Compound & Space group & System & Functional & Remark & Result \\
\hline
rock-salt gallium telluride & #225 & Ni substituting for Ga, site fraction 1/16 & DFT-PBEsol & - & density of states N(E) averaged over approximately E$_F$ ± 0.4 eV 0.399 states/eV per atom \\
La$_2$YNi & #99 & - & BEEF-vdW & - & density of states N(E) averaged over approximately E$_F$ ± 0.4 eV 1.384 states/eV per atom \\
BaCaMn$_2$O$_5$ & #123 & - & DFT-HSE06 & not the ground state & density of states N(E) averaged over approximately E$_F$ ± 0.4 eV 0.050 states/eV per atom; spin polarisation near the Fermi level 100 %; maximum site-projected spin moment 3.460 Bohr magnetons \\
Nb2Pd4TlGa & Pmmm & - & DFT-PBEsol & - & density of states N(E) averaged over approximately E$_F$ ± 0.4 eV 0.669 states/eV per atom \\
La5As4Sb & Immm & Te substituting for As (site 1 of 2), 1 in 12 & optB88-vdW & - & density of states N(E) averaged over approximately E$_F$ ± 0.4 eV 0.156 states/eV per atom \\
Ca$_2$LaCu$_4$Si$_4$ & #71 & neutral Cu monovacancy (4-fold site), 33-atom supercell & HISS & - & density of states N(E) averaged over approximately E$_F$ ± 0.4 eV 0.337 states/eV per atom \\
ZrNiB4 & Cmmm & Pt substituting for Ni, 1 in 4 & DFT-HSE06 & - & density of states N(E) averaged over approximately E$_F$ ± 0.4 eV 0.215 states/eV per atom \\
Sc2Pd2Ga & Immm & neutral Ga-on-Pd antisite, 30-atom cell & DFT-r2SCAN & - & density of states N(E) averaged over approximately E$_F$ ± 0.4 eV 0.626 states/eV per atom \\